Simulation summary

formula; space group; case; functional; remark; result
an extra Y atom in amorphous SiO2; -; charge +1, mean over cells' lowest sites; r²SCAN; a learned potential made the glass; "Bader partial charge of yttrium 2.28 e; total magnetic moment 0 Bohr magnetons"
non-crystalline InGaZnO₄ formed by cooling at 270 kelvin per picosecond; -; "O atom (bonded to 3 In and 1 Ga; 3.27 Å from the defect) at interstitial H (charge +1; as a hydroxyl; nearest metals Zn at 2.6 Å, Ga at 2.7 Å, In at 2.7 Å, Zn at 2.7 Å and Zn at 2.8 Å)"; LAK on r2SCAN geometries; "such values missed their lab check; a learned potential made the glass"; ¹⁷O quadrupolar coupling constant C_Q 2.19 MHz
GeS₂ in the amorphous state; -; one Ar atom; transition-state theory on r2SCAN+rVV10; "not checked against measurements; a learned potential made the glass; uncertain by an order of magnitude or more; a real film may be far more permeable; in some cells the top is approximate, as no saddle converged, or what the saddle joins is unconfirmed, or the barrier is only a lower bound for its path"; "dilute-gas permeability at 25 °C (log10 of the value in mol/(m s Pa), median of 5 cells) -23.6; dilute-gas permeability at 200 °C (log10 of the value in mol/(m s Pa), median of 5 cells) -20.0; dilute-gas permeability at 400 °C (log10 of the value in mol/(m s Pa), median of 5 cells) -18.1"
amorphous MoO₃ with 4.1 × 10¹⁴ OH/cm² (model of Mo native oxide); -; reaction MoCp2H2 → MoH(C5H5)2* + H* (MoCp2H2 = bis(cyclopentadienyl)dihydridomolybdenum), 1.46 nm² cell; HSE06-D3(BJ)//r2SCAN+rVV10; "not checked against measurements; one patch of a glass that a learned potential made"; reaction energy from the separated reactants to the adsorbed products -0.96 eV
regular Si-Si bond site with sulfur added near the interface between SiO₂ and a (001)-oriented Si substrate (model 2); -; 1.9 Å into the Si from interface 1; HISS; "one site in one model; a metastable level in HSE06; the same calculation in HSE06 missed its lab check"; +2/+1 CTL with respect to the VBM of Si 0.02 eV
4H-silicon carbide; P6₃mc; interstitial nickel (Niᵢ), in its lowest form at each charge; DD-r2SCAN; not checked against measurements; "relaxation volume in charge state 0 8.2 Å^3; strain derivative of the formation energy in charge state 0 under tensile biaxial strain in the (001) plane -220 meV/%; formation energy change per unit tensile strain under [100] uniaxial stress, defect charge 0 -88 meV/%"
dissociation of adsorbed CHOH into adsorbed CH and OH on the Al-terminated Al₃Ti(110) surface; -; -; RPBE//rev-vdW-DF2; not checked against measurements; energy change of the surface reaction, each species adsorbed on its own -1.83 eV
P21/c-phase HfO₂ with 6.25% of the cation sites taken by Sc and 3.12% of the anion sites taken by F; -; stress-free, one quasi-random Hf30Sc2O62F2 cell; r2SCAN+rVV10; -; "average effective coordination number of F 2.9; d_mean(F), bond length 2.176 angstrom"
Ge(100)-(2×1), with one H on each dimer atom; -; etch step (*Ge)2(*GeH)GeH + HF(g) + NH3(g) → (*Ge)2(*GeH)GeF + H2(g) + NH3(g) (HF replacing H, with NH3 as the proton's relay), 1.28 nm² cell; r2SCAN+rVV10; its k-points omit Γ, so the gap may be too wide; "E_HOMO (slab, before reaction, vs. vacuum) -4.92 eV; E_LUMO (slab, before reaction, vs. vacuum) -3.54 eV; vacuum-aligned highest occupied level of the product slab, free of gaseous products -5.22 eV"
amorphous Al₂O₃ surface with an OH density of 7.2 nm⁻²; -; "reaction [CHO2]* + MoCl5 → Cl* + [CHO2]MoCl4* at a full inhibitor layer of HCOOH (bound by HCOOH + OH* → CHO2* + H2O; 4.5 per nm²), less one molecule per cell,, 1.11 nm² cell, gas at 10 Pa"; transition-state theory on r2SCAN+rVV10; "not checked against measurements; one patch of a glass that a learned potential made; the slab has a lower form; with estimated vibrations"; "log10 of the first-order pre-exponential factor for reaction of the adsorbed species in s⁻¹ at 400 °C 13.2; log10 of the forward rate constant from the adsorbed state (s⁻¹) at 400 °C 1.4"
tBuOH adsorbed on α-cristobalite SiO2(101) with 2.4 OSiMe3 and 2.4 OH per nm²; -; coverage 0.61 per nm², intact; RPBE-D3//r2SCAN+rVV10; "not checked against measurements; distant slab atoms move, so it may depend on the cell's size; one of several forms of this termination"; adsorbate binding energy Eb (more negative = stronger binding) -0.48 eV
bare Ru(0001); -; full inhibitor layer of ethanol (bound by EtOH → C2H5O* + ½ H2), 1.57 nm² cell, 5.7 molecules per nm²; optB88-vdW//r2SCAN+rVV10; r2SCAN+rVV10 missed its lab check on layers' densities and losses; "mean ΔE_rxn per molecule -0.84 eV; reaction energy of putting back the most weakly held molecule -0.64 eV"